With r²SCAN+rVV10, we obtain for HI adsorbed on the fluorinated α-Al2O3(0001) surface with a bridging F density of 15.3 nm⁻² (undissociated, 0.73 molecules/nm²) a closest nonbonded contact between adsorbate H and surface F of 2.48 angstrom and a largest change in I–H bond distance upon adsorption of 0.000 angstrom.